First-principles data

formula  symmetry  method  result
BaBiSe3  C2/m  r2SCAN+rVV10  occupied Se 4p band center relative to the valence band maximum -1.91 eV
LiCeIBr4  C2/m  r2SCAN+rVV10  occupied Br 4p band center relative to the valence band maximum -1.59 eV
monoclinic ordered NbTe0.5S1.5  Pm  r2SCAN+rVV10  occupied S 3p band center relative to the valence band maximum -3.21 eV
monoclinic potassium calcium protactinium telluride K3Ca2PaTe6  C2/m  r2SCAN+rVV10  occupied Te 5s band center relative to the valence band maximum -9.53 eV; Te 5p PDOS per atom integrated over occupied states 4.9; occupied Te 5p band center relative to the valence band maximum -1.09 eV
monoclinic rubidium sodium neptunium sulfide Rb2NaNpS4  P2/m  r2SCAN+rVV10  occupied S 3p band center relative to the valence band maximum -1.78 eV
trigonal potassium calcium indium chloride KCaInCl6  P-31c  r2SCAN+rVV10  occupied Cl 3p band center relative to the valence band maximum -0.91 eV
Ba2YAg5S6  C2/m  r2SCAN  occupied S 3p band center relative to the valence band maximum -2.65 eV
monoclinic potassium lithium neptunium telluride KLiNpTe3  P21/m  r2SCAN+rVV10  occupied Te 5s band center relative to the valence band maximum -9.75 eV; Te 5p PDOS per atom integrated over occupied states 4.6; occupied Te 5p band center relative to the valence band maximum -1.30 eV
Ce8CoS17  C2/m  r2SCAN  occupied S 3p band center relative to the valence band maximum -2.69 eV
CdGe3Br8  R-3m  r2SCAN+rVV10  occupied Br 4p band center relative to the valence band maximum -2.32 eV
monoclinic thallium copper titanium selenide TlCuTiSe3  P21/m  r2SCAN  occupied Ti 3d band center relative to the valence band maximum -2.80 eV; Se 4p PDOS per atom integrated over occupied states 4.6; occupied Se 4p band center relative to the valence band maximum -3.17 eV
monoclinic BiHg4Se2Cl5  P21/c  r2SCAN+rVV10  occupied Se 4p band center relative to the valence band maximum -2.07 eV; Cl 3p PDOS per atom integrated over occupied states 5.6; occupied Cl 3p band center relative to the valence band maximum -2.02 eV